Crystal, Symmetry, Functional, Result
NiRh2Sb3Te3, Pmn21, r2SCAN, crystallographic density D_x 8.17 g/cc; ΔE vs. competing phases 28 meV atom⁻¹; cohesive energy 3.76 eV per atom; total density of states (TDOS) at E_F 0.38 per eV per atom
ThAgAu2, Fm-3m, r2SCAN, crystallographic density D_x 13.92 g/cc; ΔE vs. competing phases 36 meV atom⁻¹; cohesive energy 4.46 eV per atom; total density of states (TDOS) at E_F 0.81 per eV per atom
Ba4Ca2Al9, R3m, r2SCAN, crystallographic density D_x 3.47 g/cc; ΔE vs. competing phases 47 meV atom⁻¹; cohesive energy 3.25 eV per atom; total density of states (TDOS) at E_F 0.51 per eV per atom
hexagonal CsScTe2, P6_3/mmc, r2SCAN+rVV10, crystallographic density D_x 5.09 g/cc; ΔE vs. competing phases -36 meV atom⁻¹; cohesive energy 3.99 eV per atom
orthorhombic Lu2ThZrSb2, P222_1, r2SCAN+rVV10, crystallographic density D_x 9.62 g/cc; cohesive energy 5.30 eV per atom; total density of states (TDOS) at E_F 0.491 per eV per atom
orthorhombic Ag5Ga5Te6S4, C222, r2SCAN+rVV10, crystallographic density D_x 5.63 g/cc; cohesive energy 3.31 eV per atom
ScUO4, P4/mmm, r2SCAN, crystallographic density D_x 8.24 g/cc; cohesive energy 7.12 eV per atom; total density of states (TDOS) at E_F 0.15 per eV per atom
La3Bi, Pm-3m, PBE, crystallographic density D_x 7.93 g/cc; cohesive energy 4.33 eV per atom; total density of states (TDOS) at E_F 1.34 per eV per atom
monoclinic CaIn2O2Cl4, C2/m, vdW-DF-cx, crystallographic density D_x 3.72 g/cc; ΔE vs. competing phases 57 meV atom⁻¹
Cu2InNbSe4, Ama2, r2SCAN, crystallographic density D_x 5.12 g/cc; ΔE vs. competing phases 91 meV atom⁻¹; cohesive energy 3.92 eV per atom
hexagonal NdCuSi, P6_3/mmc, r2SCAN, crystallographic density D_x 6.43 g/cc; ΔE vs. competing phases -43 meV atom⁻¹; total density of states (TDOS) at E_F 0.42 per eV per atom
ZrIr, Pm-3m, PBE, crystallographic density D_x 13.03 g/cc; ΔE vs. competing phases 95 meV atom⁻¹; cohesive energy 7.55 eV per atom; total density of states (TDOS) at E_F 0.93 per eV per atom